Cu1 Hf1 Ta1 Te5 (C2/m, monoclinic)
functional: r²SCAN+rVV10
ρ: 7.67 g cm⁻³
decomposition energy (negative if stable): 53 meV atom⁻¹
cohesive energy (E_coh): 4.48 eV per atom
density of states at the Fermi energy: 0.19 per eV per atom

Cr1 O6 Sn2 (P2_1/c, monoclinic)
functional: r²SCAN+U+rVV10
remark: the magnetic order is undecided
max. atomic moment: 2.04 μ_B
volume magnetization μ_0M: 0.23 T
magnitude of the spin polarisation P at the Fermi energy: 100 %
ferromagnetic stabilization energy relative to the lowest competing magnetic order: 0.0 meV per magnetic atom